r2SCAN predicts that tetragonal LiSc<sub>2</sub>O<sub>3</sub> (I4<sub>1</sub>/amd) has an average volume per atom of 10 Å³/atom.

PBEsol gives tetragonal ThCoIn<sub>5</sub> (P4/mmm) a ρ<sub>ph</sub>(300 K) along the most conductive axis of 14.37 micro-ohm cm, a resistivity anisotropy ρ<sub>max</sub>/ρ<sub>min</sub> of 2.11, a phonon-limited electrical resistivity at 77 K from the Ziman formula of 3.37 micro-ohm cm, a temperature coefficient of resistivity (TCR) due to electron-phonon scattering at 300 K of 0.35 % per K, an electron mean free time in the Drude model at 300 K of 13.6 fs and a Drude plasma frequency ω<sub>p</sub> from PBEsol of 4.55 eV.

r2SCAN gives rhombohedral SrOI<sub>2</sub> (R3m) a formation energy from the elements of -1.6 eV/atom.

HSE06 gives LiBiS2 (C2/m) a calculated direct band gap of 1.36 eV.

r2SCAN predicts that theta-CuAl<sub>2</sub> has an electron-phonon resistivity at 300 K of 6 micro-ohm cm. In the lab, it shows a resistivity of 7 μΩ cm (θ, body-centred tetragonal, 293 K).

r2SCAN gives monoclinic Zr<sub>3</sub>MoC<sub>4</sub> (C2/m) a total magnetic moment per atom of 0.0 μB per atom.

r2SCAN gives tetragonal Ta<sub>2</sub>O<sub>3</sub>F<sub>4</sub> (P4/m) a total magnetic moment per atom of 0.0 μB per atom.

r2SCAN predicts that orthorhombic RbBeB<sub>3</sub>N<sub>4</sub> (Pmm2) has a density of 2.35 g/cm^3, an energy relative to the most stable decomposition products of -86 meV per atom and a cohesive energy (E<sub>coh</sub>) of 5.94 eV/atom.

r²SCAN+rVV10 predicts that Th3P4-type La<sub>3</sub>Te<sub>4</sub> (remark: metallic, and in good metals electrons carry most of the heat) has an average sound velocity v<sub>m</sub> of 2.14 km/s, a maximum sound velocity over all directions of 3.78 km/s, a minimum acoustic velocity v<sub>min</sub> over all propagation directions of 1.80 km/s, a Z<sub>ac</sub> (polycrystalline) of 24.9 MRayl and a Cahill minimum thermal conductivity κ<sub>min</sub> at 300 K of 0.40 W/(m K).

r²SCAN+rVV10 predicts that orthorhombic Na<sub>2</sub>MgCdP<sub>2</sub> (Ibam) has an average volume per atom of 21 Å³/atom.

r²SCAN+rVV10 gives monoclinic NaTlSb<sub>2</sub>S<sub>4</sub> (C2) an average electron effective mass of 0.65 m₀.

r2SCAN gives NbO-type WN a total magnetic moment per atom of 0.0 μB per atom.